DFT results

[DFT-r2SCAN] PdRuLa2C (P4/mmm, No. 123): bulk modulus B = 102 GPa
[r2SCAN+rVV10] Bi2Ba3O (Pbam, No. 55): bulk modulus B = 32 GPa
[DFT-r2SCAN] Hf4Zn2In5 (P2/m): bulk modulus B = 103 GPa
[DFT-r2SCAN] PaPt3 (P63/mmc): bulk modulus B = 219 GPa
[DFT-r2SCAN] RhNi4Sc5 (P4/mmm, No. 123): bulk modulus B = 123 GPa
[r2SCAN+rVV10] C16H20AuN4NaO4S6 (P-1): bulk modulus B = 14 GPa
[DFT-r2SCAN] Co2Zr2Ge2C (C2/m, No. 12): bulk modulus B = 167 GPa
[DFT-r2SCAN] PtDyP (P-6m2, No. 187): bulk modulus B = 140 GPa
[DFT-r2SCAN] SrGe3S4 (Pm): bulk modulus B = 40 GPa
[r2SCAN+rVV10] Bi2ZnCa (I4/mmm, No. 139): bulk modulus B = 42 GPa
[DFT-r2SCAN] SnCa2O2S2 (C2/m, No. 12): bulk modulus B = 66 GPa
[DFT-r2SCAN] ZnRhMg2 (Cmcm, No. 63): bulk modulus B = 84 GPa
[r2SCAN+rVV10] Ba4P2O (I4/mmm): bulk modulus B = 47 GPa
[DFT-r2SCAN] Ba2Zn4Ga (P21/m): bulk modulus B = 34 GPa
[DFT-r2SCAN] Cu4TiMg (P4/mmm, No. 123): bulk modulus B = 115 GPa
[DFT-r2SCAN] Ca3Pd4Al4 (Immm): bulk modulus B = 85 GPa
[DFT-r2SCAN] PdSe2S2 (P-1, No. 2): bulk modulus B = 41 GPa
[r2SCAN+rVV10] SrAuCrTe3 (P21/m): bulk modulus B = 43 GPa
[r2SCAN+rVV10] KMnTe2 (I-4m2): bulk modulus B = 26 GPa
[r2SCAN+U] Mn2Na2O3 (P4_32_12, No. 96): bulk modulus B = 73 GPa
[DFT-r2SCAN] CaAgVO4 (Pnma): bulk modulus B = 60 GPa
[DFT-r2SCAN] Ga4AuIr3Sr2 (P-4m2, No. 115): bulk modulus B = 111 GPa
[r2SCAN+rVV10] In2SbAs (P-4m2, No. 115): bulk modulus B = 52 GPa
[DFT-r2SCAN] Zr2CuZn6 (P-3m1): bulk modulus B = 113 GPa